{"formula": "GdMn2Ge2", "sg": "No. 139", "xc": "r²SCAN", "plasma frequency ω_p [eV]": 2.32, "rms Fermi velocity ⟨v_F²⟩^(1/2) [×10⁵ m/s]": 2.75, "ρ_0 × λ [×10⁻¹⁶ Ω m²]": 26.7, "lowest Drude plasma frequency [eV]": 2.05, "largest principal value of ω_p [eV]": 2.45, "electrical resistivity times electron mean free path (ρ·λ) for transport along the best axis [×10⁻¹⁶ Ω m²]": 23.5}